{"formula": "Bi2GeO5", "sg": "Cmc2_1", "xc": "r²SCAN", "lattice thermal conductivity along a at 300 K by the Boltzmann equation in r2SCAN [W/(m K)]": 1.07, "lattice thermal conductivity along b at 300 K by the Boltzmann equation in r2SCAN [W/(m K)]": 1.45, "lattice thermal conductivity along c at 300 K by the Boltzmann equation in r2SCAN [W/(m K)]": 1.90, "free path beyond which half of the heat is carried at 300 K by the Boltzmann equation in r2SCAN [nm]": 5.2, "mean lattice thermal conductivity with one isotope of each element at 300 K by the Boltzmann equation in r2SCAN [W/(m K)]": 1.48, "share of the heat-carrying phonons' scattering that is by four-phonon collisions at 300 K by the Boltzmann equation in r2SCAN [%]": 19.6}